DFT results

| formula | symmetry | theory | remark | formation energy from the elements [eV atom⁻¹] |
|---|---|---|---|---|
| rhombohedral Sr₆Ca₂N₄Se | R3m | OFR2 | doubtful: it includes the strain energy of another functional's geometry | -0.9 |
| triclinic MgGa₂Te₃Se | P1 | LDA | doubtful: it includes the strain energy of another functional's geometry | -0.5 |
| cubic Lu₃InS | Pm3̄m | MS-PBEl | - | -0.8 |
| cubic Y₃AlO | Pm3̄m | GGA-PBEsol | - | -1.5 |
| CsScGeBr6 | P312 | MS2 | - | -1.5 |
| hexagonal LaPdSn | P6̄m2 | r²SCAN | - | -1.0 |
| cubic HfZr₃CN₃ | Pm3̄m | HSE | doubtful: it includes the strain energy of another functional's geometry | -1.7 |
| hexagonal Na₂AgAuTe₂ | P6̄m2 | LDA | doubtful: it includes the strain energy of another functional's geometry | -0.5 |
| orthorhombic La₂NiGe₃ | Pmm2 | PET-OMat-S (machine-learned potential) | - | -0.8 |
| Tl2In2Br5Cl | P1 | PET-OMAD-S (machine-learned potential) | - | -0.9 |
| monoclinic CuBO₂ | C2/m | MACE-MPA-0 (machine-learned potential) | - | -1.6 |
| monoclinic TaMo | C2/m | HSE | doubtful: it includes the strain energy of another functional's geometry | -0.2 |